Task: estimate the HSE result for Ta replacing Y in AlY$_{3}$O (space group Pm-3m) (sublattice concentration 1/24) (remark: doubtful).
Answer: energy of substitution 2.26 eV

Q: What does PET-OMat-S (machine-learned potential) give for Sn substituting for Bi (site 1 of 3) in HfZr3Bi4 (space group Pmmn) (1 in 16)?
A: The energy of substitution is 0.34 eV.

Task: estimate the r2SCAN+D3(BJ) result for N replacing O (3-fold site) in ZrScSr$_{2}$O$_{6}$ (space group C2/m) (sublattice concentration 1/18) (remark: doubtful: it includes the strain energy of another functional's geometry).
Answer: energy of substitution 5.17 eV

Task: estimate the PET-OMAD-S+D3(BJ) (machine-learned potential) result for As substituting for Te (next to 2 Cd and 2 Zn) in Cd3ZnS2Te2 (space group Pmm2) (1 in 8).
Answer: energy of substitution 1.02 eV

Task: estimate the HSE06+D3(BJ) result for N replacing S (site 2 of 3) in TiZr$_{2}$S$_{6}$ (space group P-3m1) (sublattice concentration 1/24) (remark: doubtful).
Answer: energy of substitution 2.34 eV

Q: What does SevenNet-l3i5 (machine-learned potential) give for Ag replacing Sr in SnSrSeTe (space group Pmm2) (sublattice concentration 1/8)?
A: The energy of substitution is 3.69 eV.

Task: estimate the r2SCAN+rVV10 result for Lu replacing Y in hexagonal Y$_{3}$Ge$_{5}$ (space group P-62c) (sublattice concentration 1/12).
Answer: energy of substitution 0.38 eV

Task: estimate the LDA result for Ga replacing Hg in SnHgAg$_{2}$SSe$_{3}$ (space group Cm) (sublattice concentration 1/4) (remark: doubtful: it includes the strain energy of another functional's geometry).
Answer: energy of substitution -0.56 eV

Q: What does MS-B86bl give for Mg replacing Ag in BiCu$_{4}$Ag (space group F-43m) (sublattice concentration 1/4)?
A: The energy of substitution is -0.86 eV.

Task: estimate the r2SCAN+SOC result for In substituting for Si (4-fold site) in CoPdGe2Si2 (space group R3m) (1 in 8) (remark: doubtful: it includes the strain energy of another functional's geometry).
Answer: energy of substitution 0.12 eV

Q: What does SCAN+rVV10 give for C replacing S (6-fold site) in Bi$_{3}$TeS$_{2}$ (space group P-3m1) (sublattice concentration 1/12) (remark: doubtful)?
A: The energy of substitution is 4.97 eV.

Task: estimate the GGA-PBEsol result for Fe substituting for Cu (next to 3 Ag and 9 Cu) in Ag3Cu2 (space group R-3m) (1 in 16).
Answer: energy of substitution 0.92 eV

Q: What does LDA give for Ag replacing Zn in ZnLaSi (space group P-6m2) (sublattice concentration 1/8) (remark: doubtful: it includes the strain energy of another functional's geometry)?
A: The energy of substitution is 0.38 eV.

Task: estimate the GGA-PBEsol result for Ga substituting for As in Hf4IrAs (space group P4/mcc) (1 in 4).
Answer: energy of substitution 0.93 eV

Q: What does r²SCAN give for W replacing Mg in akimotoite (MgSiO$_{3}$) (sublattice concentration 1/14) (remark: doubtful: the run may have ended in a false, metastable or unconverged electronic or spin state)?
A: The energy of substitution is 8.56 eV.

Task: estimate the HSE result for C replacing B in V$_{5}$BGe$_{3}$ (space group P6$_{3}$/mcm) (sublattice concentration 1/4).
Answer: energy of substitution 0.60 eV